Calculated properties

* bare monoclinic ZrO2(-111), surface Zr atom (bonded to 7 O, and to F of the adsorbate; 1.4 Å below the adsorbate-free surface's top heavy atom) beside reacted CF2 (split into CF (on O and Zr) and F (on Zr)), coverage 0.75 per nm²: PBEsol ΔSCF on r2SCAN+rVV10 geometries (remark: its lab check passed, but had no case like this; its calibration, in a metal, may not carry over; other products may be lower; less sure for a transition metal in a compound) EB(Zr 3d5/2) (adsorbate-free surface E_vac = 0, calibrated to one experimental line) 186.22 eV